[r2SCAN ΔSCF on r2SCAN+rVV10 geometries] hydroxylated wurtzite ZnO(0001) (5.6 bridging OH/nm²), surface Zn atom (bonded to 3 O, and to S of the adsorbate; 1.3 Å below the adsorbate-free surface's top heavy atom; one of 2 alike) beside the adsorbed product of the step OH* + EtSH → SEt* + H2O, coverage 0.92 × 10¹⁴ cm⁻² (remark: its lab check passed, but had no case like this; the slab has an unscreened polarization field; the slab's own field lowers the top's lines by roughly 0.2 eV against the substrate's; the product may have lower forms): ΔBE(Zn 2p3/2) vs. the substrate peak = 0.35 eV, initial-state Zn 2p3/2 chemical shift referenced to the substrate signal = 0.50 eV
[r2SCAN ΔSCF on r2SCAN+rVV10 geometries] clean amorphous InGaZnO4 surface, Zn atom (in C2H5Zn; bonded to C, and to 2 O of the surface) of reacted ZnEt2 (split into C2H5Zn (on O) and C2H5 (on In)), coverage 0.86 × 10¹⁴ cm⁻² (remark: not checked against measurements; one small patch, and a learned potential made the glass; other products may be lower): core-level Zn 2p3/2 binding-energy shift (relative to Zn bonded to 2 C in gaseous ZnEt2) = -1.20 eV, initial-state part of the Zn 2p3/2 shift (relative to Zn bonded to 2 C in gaseous ZnEt2) = -0.09 eV, final-state (screening) part of the Zn 2p3/2 shift (relative to Zn bonded to 2 C in gaseous ZnEt2) = -1.11 eV